According to r2SCAN+rVV10, Cr in an interstitial position (Cr_i) in ordered AlSb0.75As0.25 (space group No. 215) (alloy with ordered site occupancies) has a Bader charge on Cr for defect charge state q = +2 of 0.80 e and a Bader charge on Cr for defect charge state q = +1 of 0.66 e.